Calculated properties

| Compound | Symmetry | Method | Remark | Enthalpy of mixing ΔH_mix from the Pm-3m end members LaY3Se4 and LaBi3Se4 [meV atom⁻¹] |
|---|---|---|---|---|
| LaYBi2Se4 | P4/mmm, #123 | DFT (LDA) | doubtful: the cell and its end members may not have kept one structure | 54.43 |